Calculated properties

r2SCAN+rVV10 gives graphite (carbon) [P63/mmc] (+1.5% uniaxial strain along [1-100]) an elastic strain energy of 6.311 meV/atom and a uniaxial stress σ (positive in tension) of 15.65 GPa. MACE-MPA-0 (machine-learned potential) gives Hg5Cu4Mn [P4/mmm] (+1.2% biaxial strain in the (001) plane) an elastic strain energy of 0.261 meV/atom and an avg. in-plane stress (+ = tension) of 0.220 GPa. DFT (LDA) predicts that Cs2U2O7 [C2/m] (+0.75% biaxial strain in the (001) plane) has an elastic strain energy of 1.380 meV/atom and an avg. in-plane stress (+ = tension) of 1.559 GPa. rev-vdW-DF2 predicts that MoTiSe2Te2 [P3m1] (+0.8% biaxial strain in the (0001) plane) has an elastic strain energy of 0.937 meV/atom and an avg. in-plane stress (+ = tension) of 0.976 GPa. DFT (PBEsol) gives AgK2Cs3Sb2 [R-3m] (-1.2% biaxial strain in the (10-10) plane) an elastic strain energy of 1.334 meV/atom and an avg. in-plane stress (+ = tension) of -0.435 GPa. DFT (PBEsol) gives Ti2Co3Al [P4/mmm] (-2.25% biaxial strain in the (001) plane) (remark: doubtful) an elastic strain energy of 9.416 meV/atom. vdW-DF2 predicts that wurtzite-stannite CZGeSe (-0.8% biaxial strain in the (100) plane) has an elastic strain energy of 0.917 meV/atom and an avg. in-plane stress (+ = tension) of -0.714 GPa. CHGNet 0.3.0 (machine-learned potential) predicts that InYb3C [Pm-3m] (-1.5% uniaxial strain along [111]) has an elastic strain energy of 0.750 meV/atom and a uniaxial stress σ (positive in tension) of -0.604 GPa. PET-OMat-S (machine-learned potential) gives CuMnHf4 [P4/mmm] (-1% uniaxial strain along [100]) an elastic strain energy of 0.939 meV/atom and a uniaxial stress σ (positive in tension) of -1.623 GPa. PET-OMat-S (machine-learned potential) predicts that NaLa2TaO6 [P21/c] (+4.5% shear strain between [010] and [001]) has an elastic strain energy of 5.262 meV/atom and a shear stress σs of 2.646 GPa. MEAM (force field) predicts that Mo3Pt5 [Pmm2] (+1.2% uniaxial strain along [100]) has an elastic strain energy of 0.860 meV/atom and a uniaxial stress σ (positive in tension) of 1.500 GPa. MACE-MPA-0 (machine-learned potential) predicts that Zn4Pd3Mn [P4/mmm] (-2% biaxial strain in the (001) plane) has an elastic strain energy of 1.124 meV/atom and an avg. in-plane stress (+ = tension) of -0.466 GPa. DFT (r2SCAN) gives AlIn2Cd3 [Cmmm] (-3.6% biaxial strain in the (001) plane) (remark: doubtful) an elastic strain energy of 16.12 meV/atom. DFT (PBEsol) predicts that Ag2GeS2Te [Imm2] (+4.5% shear strain between [001] and [100]) has an elastic strain energy of 2.923 meV/atom and a shear stress σs of 0.859 GPa. DFT (PBEsol) gives Mg6CuGa [Amm2] (+0.75% shear strain between [100] and [010]) an elastic strain energy of 0.051 meV/atom and a shear stress σs of 0.157 GPa. vdW-DF-C09 gives cubic perovskite caesium lead chloride (+0.5% biaxial strain in the (001) plane) an elastic strain energy of 0.396 meV/atom and an avg. in-plane stress (+ = tension) of 0.352 GPa.